Formula & Space group & System & Theory & Softest optical mode frequency at q = 0 (negative if unstable) [cm^-1] \\
\hline
alpha-tungsten(VI) oxide & No. 129 & +1% uniaxial deformation along [110] & GGA-PBE & -244.9 \\